K4Os2O9 (C2, no. 5) was studied in r²SCAN, where its volume equals 17.0 Å³ per atom. Within r²SCAN, the 99Ru Mössbauer spectrum of CeRuAsO (P4/nmm, no. 129) is found to have an isomer shift against Ru metal (Ru) of -0.49 mm/s, a quadrupole coupling (Ru) of 0.41 mm/s, a field gradient Vzz (Ru) of 5.30 ×10²¹ V/m² and a field gradient's asymmetry (Ru) of 0.00. Within r²SCAN, Sc3Cu3Ge2Si (P-62m, no. 189) is found to have a mean Bader basin volume (Sc) of 11.0 Å³, a mean Bader basin volume (Cu) of 14.8 Å³, a mean Bader basin volume (Ge) of 22.8 Å³ and a mean Bader basin volume (Si) of 19.3 Å³. Within r2SCAN+U, Ba3MnTa4O15 (P4/mbm, no. 127) is found to have a mean Bader charge (Ba) of 1.63 e, a mean Bader charge (Mn) of 2.06 e, a mean Bader charge (Ta) of 3.04 e and a mean Bader charge (O) of -1.27 e. Ti2Ta2C3 (C2/m, no. 12) was studied in r²SCAN, where its volume equals 11.9 Å³ per atom. Y6CoCu5 (Immm, no. 71) was studied in r²SCAN, where its mean Bader basin volume (Y) equals 16.6 Å³, its mean Bader basin volume (Co) equals 24.7 Å³ and its mean Bader basin volume (Cu) equals 24.6 Å³. Within r2SCAN+rVV10, Na2LaInCl6 (R3) is found to have a calculated band gap of 3.52 eV. Within r²SCAN, ZrNb2Al5 (I4/mmm, no. 139) is found to have a permittivity at 633 nm (ε1) of 4.5 and a permittivity at 633 nm (ε2) of 24. Within r²SCAN, Sr2LaPtO6 (P21/c, no. 14) is found to have a site moments (Pt) of 0.35 μB. Ca2MgRh4Sb3 (P-4m2, no. 115) was studied in r²SCAN, where its field gradient Vzz (Ca) equals 1.06 ×10²¹ V/m², its field gradient's asymmetry (Ca) equals 0.13, its quadrupole coupling size (Ca) equals 1.05 MHz, its highest NQR line (Ca) equals 0.225 MHz, its field gradient Vzz (Mg) equals 0.25 ×10²¹ V/m² and its field gradient's asymmetry (Mg) equals 0.00. CePuH2Cl4 (P-6m2, no. 187) was studied in r2SCAN+rVV10, where its energy above hull equals 22 meV/atom, its cohesive energy equals 4.23 eV/atom, its density equals 5.13 g/cm³ and its formation energy with spin-orbit coupling equals -1.969 eV/atom. β-Rh2As was studied in r²SCAN, where its colour CIELAB (L*) equals 77, its colour CIELAB (a*) equals 2, its colour CIELAB (b*) equals 1 and its colour CIELAB (C*) equals 2. LiTl2AlCl6 (Fm-3m) was studied in r²SCAN, where its highest NQR line (Cl) equals 10.7 MHz. Within r2SCAN+rVV10, potassium hexachlorotantalate(V) (C2/c, no. 15) is found to have a cohesive energy with spin-orbit coupling of 3.92 eV/atom. Within r²SCAN, WPt4Cu (C2/m, no. 12) is found to have a permittivity at 633 nm (ε1) of -5.6 and a permittivity at 633 nm (ε2) of 26. Ba8RhPdPt2 (Cmmm) was studied in r²SCAN, where its states at Fermi level with spin-orbit coupling equals 0.44 per eV per atom. Within r²SCAN, Mg4NiCu (P4/mcc, no. 124) (remark: metallic, and in good metals electrons carry most of the heat) is found to have a bulk over shear modulus of 2.07, a longitudinal sound speed of 5.44 km/s, a transverse sound speed of 2.95 km/s, a mean sound speed of 3.29 km/s, a Debye temperature of 379 K and a minimum lattice thermal conductivity of 0.94 W/(m K). Within r2SCAN+rVV10, RbHPo (Amm2, no. 38) is found to have an electrons per atom (filled shells, Rb 4p) of 6.0, a band centre from the Fermi level (filled shells, Rb 4p) of -11.37 eV, an electrons per atom (filled shells, H 1s) of 1.0, a band centre from the Fermi level (filled shells, H 1s) of -7.27 eV, an electrons per atom (filled shells, Po 6p) of 4.7 and a band centre from the Fermi level (filled shells, Po 6p) of -1.26 eV. Within r²SCAN, Ca2PtCu (P21/m, no. 11) is found to have a unscreened plasma energy of free electrons of 3.87 eV, a least unscreened plasma energy over polarisations of 2.92 eV, a lowest plasmon of 6.98 eV, a plasmonic quality −ε1/ε2 at 633 nm of 0.16, a sunlight absorbed by an opaque piece of 46 % and a daylight through a 10 nm film of 34 %. Sr4PtAsO (I4mm, no. 107) was studied in r2SCAN+rVV10, where its electrons per atom (filled shells, Pt 5d) equals 9.6, its band centre from the Fermi level (filled shells, Pt 5d) equals -2.74 eV, its electrons per atom (filled shells, As 4s) equals 1.8, its band centre from the Fermi level (filled shells, As 4s) equals -10.27 eV, its electrons per atom (filled shells, As 4p) equals 4.9 and its band centre from the Fermi level (filled shells, As 4p) equals -2.16 eV. C7H11NO4S (P-1) was studied in r2SCAN+rVV10, where its mean Bader basin volume (C) equals 10.4 Å³, its mean Bader basin volume (H) equals 4.4 Å³, its mean Bader basin volume (O) equals 17.3 Å³, its mean Bader basin volume (N) equals 12.8 Å³ and its mean Bader basin volume (S) equals 5.0 Å³. CaNiPdSi2 (I-4m2) was studied in r²SCAN, where its bulk modulus equals 115 GPa. Ag2AuZn8 (C2/m, no. 12) was studied in r²SCAN, where its width of hyperbolic range equals 0.00 eV and its mean interband ε2 from 800 to 2500 nm equals 54. Within r2SCAN+U, Tl2SrUF8 (Pmmm, no. 47) is found to have a nearest neighbours (U–F) of 2.23 Å, a nearest neighbours (Sr–F) of 2.49 Å and a nearest neighbours (Tl–F) of 2.68 Å.